With HSE06, we obtain for orthorhombic Mg1 O4 Sn3 (space group Amm2) (+3% shear strain between [010] and [100]) a calculated min. direct gap of 2.943 eV.
Calculations on rhombohedral C1 Cd1 N2 (space group R-3m) (+4.5% shear strain between [0001] and [11-20]) with r2SCAN+rVV10 yield a calculated min. direct gap of 2.672 eV.
With HSE06+D3(BJ), we obtain for trigonal S3 Se3 Sn2 Ti1 (space group P3m1) (on the lattice of ZrSn2S3Se3) a calculated min. direct gap of 1.164 eV.
Calculations on monoclinic As1 F4 K1 (space group C2) (+1.5% biaxial strain in the (001) plane) with GW (G0W0@r2SCAN) yield a calculated min. direct gap of 8.593 eV.